First-principles data

When Ru in Fm-3m, cubic ([100] tensile test at a constant confining pressure of 8 GPa, other stresses relaxed, stress and strain measured from the hydrostatically compressed state) is calculated with r²SCAN, the strain enthalpy (at 1% tensile strain) is 1.4 meV/atom, the strain enthalpy (at 2.5% tensile strain) is 8.9 meV/atom, the strain enthalpy (at 5% tensile strain) is 35.2 meV/atom and the strain enthalpy (at 7.5% tensile strain) is 79.2 meV/atom.